Calculations on Cs<sub>2</sub>PdH<sub>4</sub> (space group P4<sub>2</sub>/mnm) with r2SCAN+rVV10 yield a distance to the next valence band of 0.00 eV.

Calculations on Mg2Zn5Ga4 (space group Immm) with r²SCAN yield a mean interband ε2 from 800 to 2500 nm of 80.

Calculations on Cr<sub>5</sub>Ir<sub>6</sub>Al (space group Immm) with r²SCAN yield a resistivity times mean free path along worst axis of 32.2 ×10⁻¹⁶ Ω m².

Calculations on ordered In<sub>0.25</sub>Ga<sub>0.75</sub> (space group Cmcm) with r²SCAN yield a nearest neighbours (Ga–Ga) of 2.64 Å and a nearest neighbours (In–Ga) of 3.03 Å.